Computed values

Calculations on GaN(0001) having three Ga–NH2 and one Ga–NH3 per four top-layer Ga atoms, with 1.0 Ga–NH2 per nm² then converted to Ga–Cl (A = 1.05 nm² per surface cell) with HSE06//r2SCAN+rVV10 (remark: the polar slab has an unscreened field) yield a shift of the vacuum level from the unmodified surface (against the potential deep in the slab) of 0.32 eV.